Calculations on RaPoO3 in P21/m with r2SCAN+rVV10 shifted to the HSE06 gap yield a direct absorption onset at α = 1 μm⁻¹ of 2.95 eV, a calculated onset–gap separation (E_onset − E_gap) of 0.07 eV, a direct absorption onset at α = 10 μm⁻¹ of 4.14 eV, an α_dir(589 nm) of 0.00 per μm and a limiting efficiency of a 0.5-micrometre-thick solar cell based on the direct absorption spectrum of 4.7 %.

With r²SCAN, we obtain for La2PdCu3 in Fmmm an orbital-resolved DOS at EF for La 5d (eV⁻¹ per La atom) of 1.22, an orbital-resolved DOS at EF for La 4f (eV⁻¹ per La atom) of 0.12, an orbital-resolved DOS at EF for Pd 4d (eV⁻¹ per Pd atom) of 0.14 and an orbital-resolved DOS at EF for Cu 3d (eV⁻¹ per Cu atom) of 0.085.

Calculations on RbMoS2O8 in P-3 with r2SCAN+U shifted to the HSE06 gap yield a refractive index at 589 nm (E ⊥ c) of 1.69 and a nc(589 nm) of 1.70.

Calculations on In6Zr5 in Immm with r²SCAN yield an interband ε2 at 3 eV of 14 and an interband ε2 at 5 eV of 10.

With r²SCAN, we obtain for Pt3Tc in I4/mmm a heat of formation of -0.1 eV/atom.

Calculations on Y6Ge2SiTe3 in C2/m with r2SCAN+rVV10 (remark: metallic, and in good metals electrons carry most of the heat) yield a K/μ of 1.52, a compressional wave velocity of 4.74 km/s, a speed of sound (transverse waves) of 2.80 km/s, an average elastic wave velocity vm of 3.11 km/s, a Debye characteristic temperature of 307 K and a theoretical minimum κL of 0.63 W/m-K.

Calculations on Ba2Sr2Bi2O in I4/mmm with r2SCAN+rVV10 yield a mean net atomic charge of Ba from Bader analysis of 1.30 e, a mean net atomic charge of Sr from Bader analysis of 1.39 e, a mean net atomic charge of Bi from Bader analysis of -1.92 e and a mean net atomic charge of O from Bader analysis of -1.54 e.

With r²SCAN, we obtain for Bi2Ti2O7 (bismuth pyrotitanate) in C2/m an atomic volume of 15 A^3/atom.

Calculations on Ru5WTa2B2 in P4/mbm with r²SCAN yield an interband ε2 at 0.5 eV of 6.1, an interband ε2 at 0.75 eV of 4.1, an interband ε2 at 1 eV of 9.2, an interband ε2 at 1.25 eV of 17, an interband ε2 at 1.5 eV of 22 and an interband ε2 at 2 eV of 25.

Calculations on InPd6Ba2P in R-3m with r²SCAN yield a real dielectric function ε1(633 nm) of 3.4 and an ε2 at 633 nm of 15.

Calculations on Ca4NH5 in Immm with r²SCAN yield a heat of formation of -0.7 eV/atom.

Calculations on La2NiOsO6 in R-3 with HSE06 yield a calculated energy gap of 1.7 eV.

Calculations on YbMn2Ge2 in I4/mmm with r²SCAN yield a dNN(Ge–Ge) of 2.50 angstrom, a minimum manganese–germanium bond distance d_min of 2.51 angstrom and a minimum ytterbium–germanium bond distance d_min of 3.16 angstrom.

Calculations on VW3P6O24 in P1 with r2SCAN+U yield an effective density of states in the valence band at room temperature of 7.8e+20 cm^-3, a spacing between the uppermost valence band and the next one of like spin of 0.01 eV and an energy spacing ΔE between the α- and β-spin valence-band tops of 2.04 eV.

With r2SCAN+U shifted to the HSE06 gap, we obtain for RuCoF5 in C2/c a n (λ = 589 nm, E at 18° to c) of 1.70, a n (λ = 589 nm, E at 14° to b) of 1.71 and an index of refraction at 589 nm along a principal axis tilted 36° from a of 1.76.

With r²SCAN, we obtain for YRu2 in P63/mmc a resistivity–mean free path product along the worst axis of 14.0 ×10⁻¹⁶ Ω m² and a transport spin polarization of 1 %.

With r2SCAN+U, we obtain for Fe2P5O16 in P2/c an atomic volume of 14 A^3/atom.

Calculations on Ag2PdSnF8 in P-1 with r²SCAN yield a B0 of 33 GPa.

With r2SCAN+rVV10 shifted to the HSE06 gap, we obtain for C24H46Cl2P2Pd in P-1 a direct absorption onset at α = 1 μm⁻¹ of 4.40 eV, a calculated onset–gap separation (E_onset − E_gap) of 0.23 eV, a direct absorption onset at α = 10 μm⁻¹ of 4.43 eV, an α_dir(589 nm) of 0.00 per μm and a limiting efficiency of a 0.5-micrometre-thick solar cell based on the direct absorption spectrum of 0.0 %.

With r²SCAN, we obtain for Th2Zn17-type Fe17Y2N3 a magnetic moment per atom of 2.0 μ_B/atom.

Calculations on BiRb2Cs4As in P-6m2 with r2SCAN+rVV10 yield a Vzz at the Bi nucleus of 6.89 ×10²¹ V/m², an electric field gradient asymmetry η at the bismuth nucleus of 0.00, an absolute value of eQV_zz/h at the bismuth nucleus of 70.3 MHz, a maximum bismuth nuclear quadrupole resonance (NQR) frequency of 11.7 MHz, a Vzz at the As nucleus of -1.36 ×10²¹ V/m² and an electric field gradient asymmetry η at the arsenic nucleus of 0.00.

With r²SCAN, we obtain for GaAg2Ca in Pnma a Vzz at the Ca nucleus of 1.79 ×10²¹ V/m², an electric field gradient asymmetry η at the calcium nucleus of 0.55, an absolute value of eQV_zz/h at the calcium nucleus of 1.76 MHz, a maximum calcium nuclear quadrupole resonance (NQR) frequency of 0.365 MHz, a Vzz at the Ag nucleus of -9.18 ×10²¹ V/m² and an electric field gradient asymmetry η at the silver nucleus of 0.72.

Calculations on YSeO3F in P21/c with r²SCAN yield a mean net atomic charge of Y from Bader analysis of 2.36 e, a mean net atomic charge of Se from Bader analysis of 2.12 e, a mean net atomic charge of O from Bader analysis of -1.22 e and a mean net atomic charge of F from Bader analysis of -0.81 e.

Calculations on LaInGe2 in P4/mmm with r²SCAN yield a heat of formation of -0.5 eV/atom.

Calculations on NaPuO5P in C2/c with r2SCAN+U yield a magnetic moment per atom of 0.5 μ_B/atom.

With r2SCAN+rVV10, we obtain for Bi3S4 in R-3m a CIE L* of 69, an a* of -3, a b* value of -11 and a CIELAB chroma C* of 12.

Calculations on Am2AgCl8 in C2/m with r2SCAN+rVV10 yield a Js of 0.49 T and a P(EF) of 100 %.

With r²SCAN, we obtain for La3PtSn3 in C2/m a total ms (with SOC) of 0.81 μB per formula unit.

Calculations on alpha-Mg4B2S6O25 with HSE06 yield a calculated smallest direct gap of 8.22 eV and a calculated Eg (with SOC) of 8.22 eV.

Calculations on MoSi2O6 in C2/c with r2SCAN+U yield a per-atom electron population of the occupied Mo(4d) states of 3.7, a barycentre of the filled part of the Mo 4d band referenced to the valence band edge Ev of -3.99 eV, a per-atom electron population of the occupied Si(3p) states of 0.9, a barycentre of the filled part of the Si 3p band referenced to the valence band edge Ev of -6.06 eV, a per-atom electron population of the occupied O(2p) states of 5.1 and a barycentre of the filled part of the O 2p band referenced to the valence band edge Ev of -4.35 eV.

Calculations on Sc11Y in P6/mmm with r²SCAN yield a magnetic moment per atom of 0.7 μ_B/atom.

With r²SCAN, we obtain for SnRh2Mg4Si in P-6m2 a per-atom electron population of the occupied Si(3p) states of 3.5 and an EF-referenced center of mass of the occupied Si 3p partial DOS of -3.07 eV.